Calculated properties

1. PrHg(111) [Pm3̄m]/PtS₂(0001) [P3̄m1] interface: r²SCAN+rVV10 with HSE06 band edges (remark: this method failed a lab check: a barrier's change between two metals on one substrate; 4f levels left out) φBn 0.63 eV, φBp 0.57 eV
2. β-Ga₂O₃(100) with a SnP₃ overlayer: r²SCAN with HSE06 band edges (remark: this method failed its lab check) φBn 0.69 eV, φBp 3.49 eV